Computed values

| Compound | Symmetry | Case | Functional | Remark | Result |
|---|---|---|---|---|---|
| 2H-tungsten disulfide | - | C_S defect | DFT-HSE06 | - | (0/-) charge transition level above the VBM 0.61 eV; (0/-) charge transition level below the CBM 0.98 eV |
| molybdenum phosphide | #187 | H_i migration, ∥ (001) plane, direction of lowest diffusivity, no quantum tunneling | r2SCAN+rVV10 + harmonic transition-state theory on rescaled r2SCAN geometries and vibrations | not checked against measurements | log10 diffusivity (m²/s, T = 100 °C) -29.8; log10 diffusivity (m²/s, T = 400 °C) -19.1; log10 diffusivity (m²/s, T = 800 °C) -14.1; Arrhenius activation energy Ea of diffusion at 400 °C 1.79 eV; log10 of the diffusion pre-exponential factor D0 (m²/s) at 400 °C -5.7 |
| the gas-phase reaction Ni(CH2CHCH2)2 → Ni + CH2CHCH2CH2CHCH2 | - | - | PBE0-D3(BJ) | not checked against measurements; a ground state's spin is unsure | molar reaction enthalpy at 298 K 266.0 kJ/mol; molar reaction entropy at 298 K, 1 bar 166 J/(mol K) |
| 4H-SiC | P63mc | Cl on C's site next to a vacancy of Si, 4H polytype, charge 0, spin 1/2, on the hexagonal site of C and the quasi-cubic site of Si, about C1 symmetry, nucleus: Si with 4 C at 1.84 to 1.90 Å, 1.84 Å from the atom with the most spin, the lower in isotropic coupling's size of 2 such | DFT-HSE06 | the isotropic part lacks core polarization | isotropic hyperfine interaction with the ²⁹Si nucleus 28.8 MHz; anisotropic ²⁹Si hyperfine constant b (A∥ = a + 2b) -1.25 MHz |
| O atom transfer from adsorbed CH3O to the Al-terminated θ-CuAl2(001) surface, leaving CH3* | - | - | harmonic transition-state theory on rev-vdW-DF2 | this method missed its lab check on barriers | 200 °C forward rate constant, log10(k/s⁻¹) 2.8; 300 °C forward rate constant, log10(k/s⁻¹) 4.8; 400 °C forward rate constant, log10(k/s⁻¹) 6.2; log10(k_rev/s⁻¹) at 300 °C, per site at unit coverages -8.9 |
| bare Ru(0001) slab | - | full inhibitor layer of 2,2,6,6-tetramethyl-3,5-heptanedione (enol) (bound by Hthd → C11H19O2* + ½ H2), inhibitor coverage 1.9 nm⁻² (molecules), 1.57 nm² cell | r2SCAN+rVV10 | - | mean surface-adsorbate O-Ru bond length 2.11 Å; mean surface-adsorbate C-Ru bond length 2.19 Å; average Bader charge on each molecule's largest adsorbed fragment -0.88 e; Δμz of the cell relative to the uninhibited surface, with z along the outward normal and positive meaning positive end outward 1.56 e Å |
| gas-phase insertion reaction of SiCl2 with TaF5 giving Ta(SiCl2F)F4 | - | - | r2SCAN-D4//ωB97X-D3(BJ) | the same calculation in ωB97M-V missed its lab check on transition metals' reaction enthalpies | ΔH of reaction at 298 K -110.1 kJ/mol |
| a-HfO2 with OH coverage of 6.7 nm⁻² | - | S atom (bonded to 2 H, and to Hf of the surface) of intact adsorbed H2S, at a coverage of 0.84/nm² | HSE06 ΔSCF on r2SCAN+rVV10 geometries | its lab check passed, but had no case like this; one small patch, and a learned potential made the glass | S 2p3/2 binding energy (referenced to the vacuum level of the adsorbate-free surface, calibrated to one measured line) 168.86 eV |
| ZnInGaO4 | R3m | As on Ga's site, ordered model, neutral, averaged over directions | HSE06 (partly with r2SCAN force constants) + T-matrix and Boltzmann transport | the same calculation in r2SCAN missed its lab check; the real, disordered material conducts heat much less well | lattice thermal conductivity at 300 K for a defect concentration of 1 × 10¹⁷ cm⁻³ 25.4 W/mK; phonon thermal conductivity at 300 K and a defect density of 1 × 10¹⁸ cm⁻³ 25.1 W/mK; κL at 300 K with 1 × 10¹⁹ defects/cm³ 23.4 W/mK; κph (T = 300 K, N_def = 1 × 10²⁰ cm⁻³) 17.3 W/mK; kL (300 K, defect conc. 1e21 cm⁻³) 8.89 W/mK |
| one B atom filling a single Co vacancy 0.2 Å beneath the Al/Co-terminated (110) facet of CoAl | - | - | r2SCAN+rVV10 on rescaled rev-vdW-DF2 geometries | the same calculation in rev-vdW-DF2 missed its lab check on pure metals; the slab may have a lower magnetic state; reference state: run without spin, though it may be magnetic | segregation energy relative to the equivalent site 4.1 Å below the surface (negative if this site is favored) -1.65 eV |
| an isolated pair of neutral Sc and Te atoms | - | lowest electronic state found, relative to the separate atoms | scalar-relativistic CCSD(T) | not checked against measurements | pair potential V(r) at r = 1.3 Å 55.28 eV; pair potential V(r) at r = 1.4 Å 37.49 eV; pair potential V(r) at r = 1.5 Å 25.35 eV; pair potential V(r) at r = 1.6 Å 16.54 eV; pair potential V(r) at r = 1.8 Å 5.715 eV; pair potential V(r) at r = 2 Å 0.220 eV |
| amorphous oxide of In and Zn in the atomic ratio 2:1 | - | 13 O atoms (those within 4 Å of the defect) at an O vacancy holding one H (charge -1; as H on metal; the missing O was bonded to 3 In; nearest metals In at 2.0 Å, In at 2.0 Å, In at 2.2 Å, In at 3.3 Å and In at 3.8 Å) | DFT-r2SCAN | not checked against measurements; a learned potential made the glass; the structure isn't a minimum in HSE06; it may ionize in a larger cell; metals trap two of the electrons, and in HSE06 such forms are almost never as stable as charge +1; includes a lasting rearrangement of the glass; without the cell's charged background, about 0.2 eV higher per unit of positive charge | site-averaged initial-state O 1s CLBE shift relative to the same sites without the defect 0.08 eV |